Computed values

According to EAM (force field), Fe2PdNi6 (C2/m) has a B_0 of 155 GPa. At the DFT (r2SCAN) level, In6P4SbAs (C222) shows an enthalpy of formation of -0.33 eV per atom. At the vdW-DF3-opt1 level, a (0 0 1)-oriented Ca2BiF surface (P21/c) (6.9 Å thin film) shows a calculated electronic band gap of 0.87 eV. At the DFT-PBEsol level, a substitutional platinum impurity at the ruthenium site in MgLa4Ru (F-43m) (1/4 substitution) shows a substitution energy of -1.53 eV.